Calculated properties

compound, space group, case, functional, remark, formation energy [eV per atom]
NaLa2TlSe3S, Pm, -, r2SCAN meta-GGA, -, -1.86
ordered Sn0.5Si0.5, P2_1, -, GGA-PBEsol, -, 0.19
Ba2SrS3, Immm, -, HSE06 hybrid DFT, -, -2.31
Cd2SePo, I-42d, -, r2SCAN meta-GGA, -, -0.55
CaPb2SnS4, P2/m, -, AM05, doubtful: it includes the strain energy of another functional's geometry, -0.86
LaRuIrAsP, C222_1, -, HSE06 hybrid DFT, -, -1.08
Cs5AuAs2, R-3m, -, HSE06 hybrid DFT, -, -0.43
ordered Y2Si0.5Ge0.5S, I-4m2, -, GGA-PBEsol, -, -1.55
PbSiGe6, I-4, -, DFT-LDA, doubtful: it includes the strain energy of another functional's geometry, 0.10
Sc4CBiPb, Cmcm, -, r2SCAN meta-GGA, -, -0.84
Pd2AgCuIn, R3m, -, PET-OMAD-S (machine-learned potential), -, 0.01
TaCoTe5, Cmcm, "free-standing 2D crystal, layer count 1", MS-B86bl, doubtful: it includes the strain energy of another functional's geometry, -0.28